LiAgB2O4 (P21)
functional: r2SCAN+rVV10
net spin moment: 0.00 Bohr magnetons per atom

Sr2Pb (Fm-3m)
functional: r2SCAN+rVV10
density: 4.93 g/cm^3
energy relative to the most stable decomposition products: 38 meV/atom
E_coh per atom: 3.01 eV/atom

Sr₅In₃ (I4/mcm, tetragonal)
functional: r2SCAN+rVV10
net spin moment: 0.00 Bohr magnetons per atom

Rb₂PdBr₃F (Amm2, orthorhombic)
functional: r2SCAN+rVV10
net spin moment: 0.00 Bohr magnetons per atom

HgSi₂O₄Cl₂ (R-3m, rhombohedral)
functional: r2SCAN+rVV10
heat of formation: -2.24 eV/atom

PtO₂ (R-3m, rhombohedral), compare: structure
functional: PBEsol against the same structure
PBEsol energy relative to the lower-energy structure in its trial report: 41 meV/atom

Cs2LiVO4 (I-4)
functional: r2SCAN
density: 4.46 g/cm^3
energy relative to the most stable decomposition products: 42 meV/atom
E_coh per atom: 4.78 eV/atom

Cu₂MgNi₂O₅ (C2/m, monoclinic)
functional: r2SCAN
maximum local magnetic moment: 1.54 μB
μ_0M_s: 0.00 T

LuSc₂Hf₆ (Cm, monoclinic)
functional: r2SCAN
net spin moment: 0.00 Bohr magnetons per atom

szomolnokite (FeSO₄·H₂O), element: Fe
functional: r2SCAN+U+V
average linear-response Hubbard U (r2SCAN): 7.02 eV
average intersite interaction V with the ligands from r2SCAN linear-response theory: 1.07 eV

FeNbSe2 (P3m1)
functional: r2SCAN+rVV10
net spin moment: 0.00 Bohr magnetons per atom

Pa₂VO₆ (C2/c, monoclinic)
functional: r2SCAN+rVV10
maximum local magnetic moment: 1.82 μB
μ_0M_s: 0.32 T
E(lowest non-FM order) − E(FM): 4 meV per magnetic atom